DFT results

According to HSE06, rhombohedral Sn3S (R-3c, #167) has a frequency of the lowest Γ-point optical mode (negative values denote imaginary frequencies) of -131.4 cm^-1.

According to MS-B86bl, CdSe (Fm-3m) (+2% biaxial strain in the (001) plane, other dimensions held) has a DOS near E_F (about ±0.2 eV) of 0.273 states/eV per atom, an average Fermi velocity of 3.395 10⁵ m/s, a total energy per atom referenced to zero strain of 6.838 meV atom⁻¹ and an average in-plane normal stress (+ tensile, − compressive) of 2.564 GPa.

According to r2SCAN+D3(BJ), rhombohedral TaBaN2 (R-3m, #166) has a mean atomic volume of 14.3 Å³ per atom.

At the r2SCAN+D3(BJ) level, monoclinic N2Se3O (Cc, #9) shows a formation energy from the elements of 0.42 eV/atom.

According to r2SCAN, orthorhombic ordered Ga0.8Al0.2P (Imm2, #44) has a calculated density of 3.765 g/cm^3, an avg. NN distance r_NN of 2.361 Å, an a-axis lattice constant of 3.860 Å, a b-axis length of 19.30 Å, a cell parameter along the c axis of 5.456 Å and an average distance from the P site to its 4 nearest neighbors of 2.363 Å.

At the optB86b-vdW level, Au4SnIn (Cmmm) shows a calculated E_g of 0.00 eV.

At the PBEsol+DMFT level, orthorhombic Co3Mo (Pmmn, #59) shows a calculated E_g of 0.00 eV.

According to r2SCAN, rhombohedral NiCo3AgNb (R3m, #160) has a magnetic moment of 0.70 μB per atom.

According to HISS, tetragonal AuTi2Hf (P4/mmm, #123) (using the HfZr2Au cell parameters) has a DOS near E_F (about ±0.2 eV) of 0.450 states/eV per atom and an average Fermi velocity of 3.115 10⁵ m/s.

According to LDA, monoclinic ordered Pb2CdS1.5Se1.5 (C2/m, #12) (remark: doubtful: it includes the strain energy of another functional's geometry) has a formation energy from the elements of -0.52 eV/atom.

According to r2SCAN, tetragonal Cu2Se (P43212, #96) (using the Cu2S cell parameters) has a calculated E_g of 0.50 eV. In the lab, unstrained Cu2Se (phase not stated) shows a band gap of 1.4 eV (300 K, indirect).

At the r2SCAN level, CsLaSe2O8 (P-3m1) shows a CBM effective mass of 0.76 mₑ.

At the PBEsol+D3 level, SiCl3 (R-3) shows a calculated E_g of 4.79 eV.

According to PET-OMAD-S+D3(BJ) (machine-learned potential), tetragonal ordered SrGe0.5Si0.5N2 (I-4, #82) has a formation energy from the elements of -1.13 eV/atom.

According to HSEsol, tetragonal InAg2Y3 (P4/mmm, #123) has a calculated E_g of 0.00 eV.

According to r2SCAN, In3Al2P3As2 (Imm2) has a mean atomic volume of 24.5 Å³ per atom.